We ran r2SCAN+rVV10 + harmonic transition-state theory on rescaled rev-vdW-DF2 geometries and vibrations on outward diffusion of N at the Al-terminated γ-TiAl(110) surface (indices of the four-atom cell, 1.5 N atoms/nm², from its most stable site 2.15 to 5 Å deep to that up to 2.15 Å deep) (remark: not checked against measurements; the slab may have a lower magnetic state) and found that its log₁₀[k(200 °C)/s⁻¹] is -11.9, its log₁₀[k(300 °C)/s⁻¹] is -7.6 and its log₁₀[k(400 °C)/s⁻¹] is -4.5.

We ran HSE06 on Fe(i) in ordered ZnSe0.25S0.75 (P-43m, no. 215) (an ordered alloy, with the pure elements as reservoirs) (remark: a lower state may be missing; a hybrid suits this metal reservoir poorly; not checked against measurements) and found that its formation energy with the Fermi level at midgap is 1.80 eV, its thermodynamically stable charge state at EF = E_VBM + Eg/2 is 1 e, its defect formation energy ΔHD,q (q = +2, EF = EV) is -1.05 eV, its defect formation energy ΔHD,q (q = +1, EF = EV) is 0.28 eV and its defect formation energy ΔHD,q (q = 0, EF = EV) is 3.22 eV.